LAK on r2SCAN geometries gives an O atom (bonded to 2 In and 2 Zn at 1.94 to 2.24 Å) in In-Ga-Zn oxide (amorphous, 2:1:2 metal atomic ratio) (quenched, defect-free, sample ID 7) (remark: such values missed their lab check; a learned potential made the glass) a C_Q (e²qQ/h) of ¹⁷O of 2.02 MHz. r2SCAN molecular dynamics gives one impact of a neutral 50 eV Ar atom on isolated h-BN monolayer (incident along the normal, aimed at a point 0.1 Å from the highest B atom, on a line that passes 0.10 Å from B at the top and 1.38 Å from N at the top, slab at 0 K) (remark: not checked against measurements; one trajectory, not a mean) a number of unrestored bonds in the slab between the remaining atoms, after relaxing of 0.00. r2SCAN+rVV10 predicts that a single In adatom on bare CoSi2(111), ending in a Si-Co-Si trilayer (remark: this method missed its lab check on metal adatoms) has an adatom adsorption energy E_ads (gas-phase atom as zero, negative if bound) of -3.468 eV. r2SCAN+rVV10 predicts that one NO molecule in amorphous SiBCN (hydrogen content 8 at.%, cell composition Si₂₈B₂₄N₅₄C₈H₁₀) (at rest in the lowest-energy site of one cell, centered 2.88 Å from the nearest atom of the pristine glass, shortest N–N contact 2.73 Å) (remark: the glass is a bond-switching model; bonds of the glass change; the search can miss sites where the gas takes an electron or reacts; for the intact gas, which may also react with the glass; counted from a lower form of the glass) has an overall charge on the molecule by Bader partitioning of -0.07 e, a fraction of the free-molecule spin retained on the molecule of 0.96, a length of the intramolecular bond (r_intra) of 1.166 Å, a maximum host-atom displacement of 0.75 Å and an E_strain (glass) of 0.02 eV.